compound; symmetry; case; theory; remark; density of states within about 0.2 eV of the Fermi level [states/eV per atom]
SrAgGaN; P4/nmm, #129; lattice fixed to that of SrCuGaN; PBEsol; doubtful; 0.216